Simulation summary

Task: estimate the GLLB-SC result for YGa3N4 (space group Pm).
Answer: theoretical band gap 2.32 eV

Task: estimate the PBE+D3(BJ) result for tetragonal InLiO (space group #123).
Answer: theoretical band gap 0.00 eV

Task: estimate the vdW-DF2 result for hexagonal ScBN₂ (space group #187).
Answer: theoretical band gap 0.00 eV

Task: estimate the HSEsol result for an isolated sheet of HSnPO₃.
Answer: theoretical band gap 5.10 eV